First-principles data

Pd5Se2 (space group C2/c)
functional: DFT (r2SCAN)
volume: 16.4 Å³/atom